Calculated properties

| crystal | symmetry | system | method | remark | result |
|---|---|---|---|---|---|
| Fe5Ge | P-3m1 | at the lattice parameters of Fe5Sn | SCAN | - | density of states within about 0.2 eV of the Fermi level 0.601 states/eV per atom; spin polarisation near the Fermi level -39.44 %; largest spin moment on one atom 2.834 μB |
| La4NiO8 | Cmmm | - | DFT (r2SCAN) | - | volume 13.8 Å³ per atom |
| SrTlO3 | Pm-3m | - | RPA@r2SCAN | - | energy of formation -1.33 eV per atom |
| Y4SeO2 | R-3m | - | DFT (PBEsol) | - | density of states within about 0.2 eV of the Fermi level 0.545 states/eV per atom |
| Mn2CoZnC | P4/mmm | - | PET-OMat-S (machine-learned potential) | - | elastic constant C44 70.47 GPa; Poisson's ratio (Hill average) 0.267; longitudinal speed of sound in a polycrystal 5.773 km/s; transverse speed of sound in a polycrystal 3.254 km/s; elastic Debye temperature 484.4 K |
| FeMnAl2 | P4/mmm | - | SevenNet-0 (machine-learned potential) | without LO-TO splitting | top optical phonon 309 cm⁻¹ |
| La4PtCu2Pd | Pmm2 | - | OFR2 | - | density of states within about 0.2 eV of the Fermi level 0.952 states/eV per atom |
| SnCdSe2 | P3m1 | - | DFT (r2SCAN) | - | volume 32.7 Å³ per atom |